compound; system; theory; remark; result
gaseous HfCpH2⁻; singlet, anion of: (cyclopentadienyl)dihydridohafnium; ωB97X-D3(BJ); a ground state's spin is unsure; "charge on the Hf atom from Hirshfeld population analysis (HPA) 0.08 e; Hirshfeld charge on the Cp ligand -0.57 e; Hirshfeld charge on each terminal H atom bonded to the central Hf -0.26 e"
gaseous HfF4(NH3); name: amminetetrafluorohafnium; ωB97X-D3(BJ); -; "charge on the Hf atom from Hirshfeld population analysis (HPA) 0.90 e; Hirshfeld partial charge on each fluorine atom -0.29 e; partial charge carried by the NH₃ ligand in the Hirshfeld scheme 0.27 e"